Calculations on the scandium rhodium oxide ScRh3O6 [#146] with r²SCAN yield a magnetic moment of 0.00 μB per atom.